DFT results

With PBEsol, we obtain for CuRh2Te4 in #12 a volume of 21.6 Å³/atom.

With r2SCAN, we obtain for RbAl6Si2F27 in #5 an energy of formation of -3.69 eV/atom.

With r2SCAN, we obtain for SrZn2(AsO4)2 in #14 a density of 4.24 g/cm³, an energy above competing phases of -23 meV/atom and a cohesive energy of 4.44 eV/atom.

Calculations on NaSr3SiS3 in #50 with r2SCAN yield a volume of 26.7 Å³/atom.

With r2SCAN, we obtain for GaCl2F in #71 a volume of 20.1 Å³/atom.

Calculations on BaSmAlO4 in #19 with r2SCAN (remark: 4f moments left out) yield a net moment of 0.00 μB/atom.

Calculations on W2AlGeSi2 in Aem2 with r2SCAN yield a volume of 14.2 Å³/atom.

Calculations on Ti4WC4N in C2/m with r2SCAN yield a shear modulus of 215 GPa and a Young's modulus of 520 GPa.

With r2SCAN, we obtain for lithium antimonate in #148 a bulk modulus of 81 GPa.

With a search for surface states (r²SCAN), we obtain for Cu2CdSnSe2S2 in #5 a calculated reach of empty surface states into the gap of 0.00 eV, a calculated reach of filled surface states into the gap of 0.00 eV and a calculated part of the gap that surface states fill of 0.00 eV.

Calculations on the (1 1 1) iron platinum surface in #141 with r2SCAN yield a work function of 4.70 eV.

Calculations on KBa4SiS4 in Pban with r2SCAN yield a calculated band gap of 0.84 eV.

With r²SCAN+rVV10, we obtain for KNaInAlF6 in #216 a shear modulus of 23 GPa and a Young's modulus of 61 GPa.

Calculations on Fr3SbTe3 in #15 with r²SCAN+D4 yield a bulk modulus of 12 GPa.

Calculations on CsPb10ScHfO24 in Cm with r²SCAN+rVV10 yield a net moment of 0.00 μB/atom.

With r2SCAN, we obtain for the (10-10) Fe6Ge2P surface in #189 a surface energy of 1.54 J/m2.

Calculations on AuIn15Mo8O48 in #8 with r²SCANh yield an energy of formation of -1.80 eV/atom.

Calculations on CsAsF6 in R-3m with r2SCAN yield an energy of formation of -2.66 eV/atom.

Calculations on Ni3GaSi5 in #44 with r2SCAN yield a density of 5.42 g/cm³, an energy above competing phases of -11 meV/atom, a cohesive energy of 4.84 eV/atom and a states at Fermi level of 0.16 per eV per atom.

Calculations on NaCa3CeV3O13 in P21 with r²SCAN+U yield a density of 3.76 g/cm³ and an energy above competing phases of 25 meV/atom.

Calculations on the (010) surface of CuGa15As15At in Cm with r2SCAN yield a surface energy of 0.61 J/m2.

In the lab, CsNO3 (P31) shows a density of 3685 kg/m³ (298 K). Calculations on cesium nitrate-II with r²SCAN+rVV10 yield a density of 3.85 g/cm³, an energy above competing phases of -153 meV/atom and a cohesive energy of 3.96 eV/atom.

Calculations on Mn3Sc2O6 in C2/m with HSE06 yield a calculated least direct gap of 3.55 eV and a density of 4.49 g/cm³.

Calculations on MgGa2SiAs4 in I-42m with r²SCAN+rVV10 yield a volume of 22.9 Å³/atom.